Simulation summary

With PET-MAD-S 1.6 (machine-learned potential), we obtain for Sc2NaAgTe4 (Ima2) a bulk modulus B of 46 GPa.